{"formula": "NaGaCr2O8", "sg": "C2/m", "case": "+1.2% biaxial strain in the (100) plane", "xc": "DFT-r2SCAN", "elastic strain energy [meV atom⁻¹]": 1.236, "average of the two in-plane principal stresses (tension taken as positive) [GPa]": 1.420}
{"formula": "chalcopyrite CdSnP2", "sg": "I-42d", "case": "+3% biaxial strain in the (001) plane, other dimensions held", "xc": "DFT-PBEsol", "elastic strain energy [meV atom⁻¹]": 15.36, "average of the two in-plane principal stresses (tension taken as positive) [GPa]": 3.797}